Simulation summary

compound	symmetry	method	remark	result
B3As2Sb	P3m1	PBEsol	-	Debye temperature from elastic wave velocities 582.1 K
fluorite-type platinum dialuminide	Fm-3m	PBEsol	without LO-TO splitting	maximum zone-center phonon frequency (no LO-TO splitting) 298 cm^-1